Computed values

DD-PBE0 on HSE06 geometries gives Sr at the Hf position next to W at the Hf position in HfZrO4 (No. 7) (polar orthorhombic phase, Hf and Zr in alternate (001) planes, charge -2, spin 1, about C1 symmetry, nucleus: W with 7 O at 2.00 to 2.20 Å, part of the defect and with the most spin) (remark: transition-metal guests' couplings missed their lab check; the orbital term is left out, and may be large; the isotropic part lacks core polarization) an axial ¹⁸³W hyperfine coupling b (A∥ = a + 2b) of 8.19 MHz.